Simulation summary

| Formula | Space group | System | Theory | Remark | Result |
|---|---|---|---|---|---|
| Mo2C | No. 60 | vacancy-mediated Sb diffusion, replacing molybdenum, paired with a molybdenum vacancy, with a < c < b | RPBE on r²SCAN geometries | not checked against measurements; activation energies built on it missed their lab check | Em along [100] 4.05 eV; upper estimate of the hopping barrier for two-dimensional migration within the (010) plane 4.14 eV; upper limit on the migration energy for diffusion in all three dimensions 4.17 eV; E_saddle,max (solute hops) − E_min (solute–vacancy pair) 3.81 eV |
| splitting of NH2NH* into co-products NH2* and NH* on the (111) face of platinum | - | - | r²SCAN+rVV10//rev-vdW-DF2 | not checked against measurements | ΔE_rxn (species adsorbed separately) -0.89 eV |
| CoAl | No. 221 | uniaxial tension along [111] superimposed on a constant hydrostatic pressure of 4 GPa, other stress components relaxed, stress and strain relative to the hydrostatic state | GGA-PBEsol | - | true stress at 15% elongation 29.6 GPa; true stress at 17.5% elongation 30.8 GPa; true stress at 20% elongation 31.6 GPa; true stress at 22.5% elongation 32.1 GPa; true stress at 25% elongation 32.3 GPa; true stress at 27.5% elongation 32.2 GPa |
| HI* → H* + I* bond scission on Si-terminated NiSi2 (111) pre-covered with 6.9 I nm⁻² | - | slab cell with a surface area of 1.15 nm² | rev-vdW-DF2 | this method missed its lab check on clean surfaces' barriers; an adsorbed state may be short-lived | activation energy from the adsorbed reactant 0.50 eV |
| AlN | - | Si_i, charge state +2 | r²SCAN + T-matrix | not checked against measurements; the defect's scattering is probably a little low; a charged defect's resonance can depend on the cell's size; rough, as a distortion around the defect is nearly unstable | lowest resonance frequency in phonon scattering from the phase shifts, including broad resonances 2.2 THz |
| CH3 adsorbates on η2-CuAl(001) with Al/Cu termination, b < c < a axis convention | - | slab cell with a surface area of 1.23 nm² | optB88-vdW//rev-vdW-DF2 | not checked against measurements; the surface itself rearranges | adsorption energy per adsorbate averaged over the adlayer, 9.7 per square nanometre, negative if bound -1.90 eV |
| H-transfer step from adsorbed CCCHCHO to the Rh(100) surface, CCCHCHO* → CCCHCO* + H* | - | - | RPBE//rev-vdW-DF2 | not checked against measurements | ΔE_rxn (species adsorbed separately) -0.05 eV |
| amorphous In-Ga oxide (In:Ga = 1:5) | - | O atom (bonded to 3 Ga at 1.80 to 2.01 Å), defect-free, quenched sample 5 | LAK on r²SCAN geometries | such values missed their lab check; a learned potential made the glass | ¹⁷O QCC (C_Q) 5.09 MHz |
| Si46N32C26H28 model of a-SiCN:H at 21 at% H | - | reaction Si-H + HCl → Si-Cl + H2 of one molecule with one Si-H bond, at one 1.5 Å bond picked as typical, with the attacked Si bonded to H at 1.50, C at 1.78, C at 1.82 and C at 1.97 Å, and the leaving H to 1 Si, at the transition state | r²SCAN+rVV10 | the glass is a bond-switching model; other bonds change too | Bader charge on the attacked Si atom 2.65 e; Bader charge of the leaving hydrogen -0.10 e; QTAIM charge of the molecule's Cl atom -0.72 e; net Bader charge on the transferring H 0.06 e |
| the reaction Hacac* → acac* + H* on CoSi2(110) | - | Hacac: acetylacetone (enol), acac: acetylacetonate | non-spin-polarized r²SCAN+rVV10//rev-vdW-DF2 in VASP | the same calculation in rev-vdW-DF2 missed its lab check; these minima needn't be the lowest | forward barrier height from the neighboring reactant-side minimum to the saddle point 0.443 eV; barrier of the reverse reaction from the nearest minimum on the product side of the transition state 1.020 eV |
| amorphous Ga-Zn oxide (Ga:Zn = 1:5) | - | Zn atom (bonded to 5 O; to 4 O without the defect; 3.83 Å from the defect) at an O vacancy (charge +2; the missing O was bonded to 4 Zn; nearest metals Zn at 1.6 Å, Zn at 1.9 Å, Zn at 2.2 Å, Zn at 2.5 Å and Zn at 3.1 Å) | HSE06 on r²SCAN geometries | such values missed their lab check; a learned potential made the glass; includes a lasting rearrangement of the glass; the sign means little, as η is near 1 | nuclear quadrupole coupling constant C_Q of ⁶⁷Zn -16.9 MHz |
| amorphous In-Zn oxide (In:Zn = 2:1) | - | In atom (with a share of the trapped electrons; neighbours O at 2.12, 2.15, 2.18 and 2.22 Å; nearest metal In at 2.78 Å; 1.96 Å from the defect) at an O vacancy (charge 0; the missing O was bonded to 3 In; nearest metals In at 1.9 Å, In at 2.0 Å, In at 2.5 Å, Zn at 3.0 Å and Zn at 3.1 Å) | r²SCAN | not checked against measurements; a learned potential made the glass; with the core hole its sign may differ | In 1s binding energy shift without final-state effects, relative to the In average in the defect-free film 0.05 eV; initial-state indium 1s core-electron binding energy minus that of the same atom without the defect 0.41 eV |
| freestanding Hf0.5Zr0.5O2 membrane with (001) faces and 6 cation layers, derived from the monoclinic P21/c polymorph | - | planes alternating Hf and Zr, 2×1 in-plane supercell, unpassivated, 2 Gd substituting Hf plus 1 O vacancy per 53 Å² surface cell, dopants in the second cation layer from the lower-vacuum-level face of the undoped film | r²SCAN+rVV10 | not checked against measurements; includes a lasting rearrangement of the host | average effective coordination number (ECN) of gadolinium atoms 5.9; mean Gd–ligand bond length 2.281 angstrom; mean Bader charge qB of gadolinium 2.10 e; minimum Gd–Gd separation 3.64 angstrom; shortest Gd–V_O distance 1.86 angstrom; average change in bond vectors far from the dopants 0.07 angstrom |
| wurtzite GaN co-doped with Be (4.17% of cation sites) and Si (4.17% of cation sites) | - | relaxed lattice parameters and positions (zero stress), one Ga44Be2Si2N48 SQS, no configurational averaging | r²SCAN | not checked against measurements | c-axis longitudinal acoustic velocity with piezoelectric stiffening 8.29 km s⁻¹ |
| α-quartz SiO2 | No. 154 | F_O–Mg_Si complex, total spin moment of 1 μB in the 0 charge state and 0 μB in the -1 charge state | r²SCAN | such values missed their lab check | emission linewidth at 0 K for electron capture by the 0 charge state 0.61 eV |
| wurtzite GaN co-doped with Ca (12.5% of cation sites) and Ge (12.5% of cation sites) | - | zero stress, one Ga36Ca6Ge6N48 SQS supercell, best unconstrained minimum-energy path found for switching 48 f.u. | DFT-LDA | not checked against measurements | energy barrier for polarization reversal 82.1 meV per formula unit |
| amorphous Al2O3/amorphous InGaZn4O7 heterostructure | - | O atom (bonded to 1 H at 0.97 Å, 2 Zn at 1.99 to 2.05 Å and 1 In at 2.22 Å; bonded to the added H; 6.7 Å into the amorphous InGaZn4O7 from the other interface) at interstitial H (charge +1; 6.9 Å into the amorphous InGaZn4O7 from the interface) in a stack | PBEsol ΔSCF on HSE06 geometries | atoms' shifts narrowly missed their lab check; one small model of the interface; atoms move off their sites | O 1s XPS peak shift toward higher binding energy from the average position inside the amorphous InGaZn4O7 before the defect is introduced 1.48 eV; oxygen 1s chemical shift excluding final-state screening, referred to the average photoemission line inside the amorphous InGaZn4O7 film without the defect 0.68 eV; final-state term in ΔEB(O 1s), taking the interior mean of the defect-free amorphous InGaZn4O7 as zero 0.80 eV |
| the reaction Ti(CH3)Cl3* → TiCl3* + CH3* on Al-terminated Al3Ti(110) precovered with 17.1 Al per nm² | - | 1.4 nm² cell | rev-vdW-DF2 | this method missed its lab check on clean surfaces' barriers; the path may rise further; only an estimate, as no saddle converged | activation energy from the adsorbed reactant 0.14 eV; apparent activation energy relative to the gas-phase reactant -0.33 eV |
| clean GaN(0001)-(2×2) with Ga adatoms | - | reaction AsH3(g) → AsH2* + H* (dissociative adsorption; AsH2 goes to the Ga rest atom and H to the Ga adatom) at an adatom and the nearest rest atom (bare Ga and bare Ga), in-plane supercell area 1.05 nm² | r²SCAN+rVV10 | - | zero-point vibrational energy (ZPVE) correction to the barrier height, measured from the adsorbed state -0.12 eV; ZPE(TS) − ZPE(separated reactants) -0.04 eV; change in zero-point energy on adsorption, before reaction 0.08 eV; change in zero-point energy from the separated reactants to the product 0.04 eV |
| ZnO | - | Pd_Zn, charge +1, spin 3/2, about C3v symmetry, nucleus: O with 3 Zn at 2.01 Å and 1 Pd at 2.06 Å, 2.06 Å from the atom with the most spin | HSE | - | smallest-magnitude principal value of the ¹⁷O hyperfine tensor -12.6 MHz; ¹⁷O A-tensor eigenvalue of intermediate magnitude -12.6 MHz; ¹⁷O HFC principal value Aii (greatest in magnitude) -47.5 MHz; core contribution to the ¹⁷O Fermi contact term 13.3 MHz |
| initially bare Si(111)-(2×2) adatom–rest-atom surface after adsorption of 5.9 HBr per nm² | - | removal of one surface atom as SiHBr2(g), 1.53 nm² slab cell | r²SCAN+rVV10 | not checked against measurements; a rebuilt layer, which a real surface needn't reach; an upper bound | removal energy at the easiest site found, with any ligands taken from the surface 3.03 eV |
| polar o-ZrO2 with 6.25% of the cations replaced by Nd and 1.56% of the O sites left vacant as compensation | - | (001) epitaxial film, biaxial strain of +2%, alloy modelled by one Zr30Nd2O63 SQS, spatially uniform switching by oxygen transit through the metal planes, via Pbcm | r²SCAN+rVV10 | not checked against measurements | energy barrier for polarization reversal 135.1 meV per formula unit; energy of the polarization-reversed state with respect to the starting state, for a fixed dopant arrangement 5.2 meV per formula unit; spontaneous polarization Ps (half the switched charge along c) 69.1 μC/cm² |
| ZnSe | - | In_Zn–V_Se complex, charge -1, atom: Zn with 1 Zn at 2.48 Å and 3 Se at 2.51 to 2.90 Å, 2.0 Å from the defect | HSE06 ΔSCF on r²SCAN geometries | such values missed their lab check, which had only other elements | Zn 2p core-level shift relative to the perfect crystal -0.78 eV |
| a-InGaZnO (In:Ga:Zn = 2:1:3) | - | O atom (neighbours Zn at 2.01 Å (which has 4 O), In at 2.19 Å (6 O), In at 2.21 Å (6 O), In at 2.23 Å (6 O)), quenched structure 1, no defects, broadening of 1 eV, energy axis shifted so the ZnO peak matches experiment | LAK with a full core hole on r²SCAN geometries | not checked against measurements; a learned potential made the glass | absolute height of the 1st of 3 peaks in the oxygen K-edge absorption spectrum 1.04 Mb; O K-edge XANES peak height (absolute cross section, 2nd of 3 peaks) 0.91 Mb; O K-edge absorption cross section at the 3rd of 3 peaks 0.74 Mb |